Task: estimate the DFT (r2SCAN) result for an Al dopant on an Y site next to a N dopant on an O site in cubic Y2O3 (Ia-3) (charge state -1, at the Y site coordinated by 6 O at 2.25–2.33 Å) (remark: such values missed their lab check, which had only other elements).
Answer: Y 3d binding energy shift relative to defect-free bulk in the initial-state approximation (single atom 2.8 Å from the defect centre) -0.51 eV, Y 3d binding energy shift relative to defect-free bulk in the initial-state approximation (single atom 2.9 Å from the defect centre) -0.60 eV, Y 3d binding energy shift relative to defect-free bulk in the initial-state approximation (single atom 3.0 Å from the defect centre) -0.35 eV, Y 3d binding energy shift relative to defect-free bulk in the initial-state approximation (single atom 3.6 Å from the defect centre) -0.39 eV, Y 3d binding energy shift relative to defect-free bulk in the initial-state approximation (single atom 3.8 Å from the defect centre) -0.37 eV and Y 3d binding energy shift relative to defect-free bulk in the initial-state approximation (single atom 3.9 Å from the defect centre) -0.14 eV